Computed values

Task: estimate the GGA-PBEsol result for Al3GaAs4 (P-43m).
Answer: hole effective mass (harmonic mean over directions) 0.195 m_e

Task: estimate the r²SCAN result for a (110)-oriented surface of fluorite-type PtAl2 (12.5 Å thin film).
Answer: ⟨d_NN⟩ 2.517 Å, distance between the top and bottom atomic planes of the slab 10.29 Å and minimum distance between any two atoms 2.496 Å

Q: What does RPBE give for an In-for-Mn substitution (InMn) in hexagonal K6 Mn1 O4 (P63mc) (1 of 4 replaced) (remark: doubtful: it includes the strain energy of another functional's geometry)?
A: The substitution energy E_sub is 0.54 eV.

Task: estimate the GGA-PBE result for Te substituting for Se (site 2 of 2) in KSbSe2 (P2/c) (1 in 16).
Answer: substitution energy E_sub 0.47 eV

Q: What does GGA-PBEsol give for a neutral C-on-N antisite (CN) in orthorhombic C1 Hf1 N1 Ti3 (Amm2) (vs. pure elements, 24 atoms/cell)?
A: The formation energy is 2.30 eV.

Q: What does GGA-PBEsol give for the (11-20) surface of Nb2C (P-3m1) (6.3 Å film)?
A: The mean density of states in a window of roughly ±0.2 eV centred on E_F is 0.848 states/eV per atom.

Q: What does GGA-PBE give for Mn at a substitutional site (MnTa) in bcc Ta (with 6.25% manganese)?
A: The unit cell dimension a is 3.289 Å, the average distance from the impurity site to the 8 nearest atoms is 2.780 Å and the ΔV_atom/V_atom is -2.405 %.

Task: estimate the GGA-PBE result for monoclinic Ge1 N4 Si2 (P21/m) (remark: doubtful: it includes the strain energy of another functional's geometry).
Answer: ΔH_f -0.73 eV atom⁻¹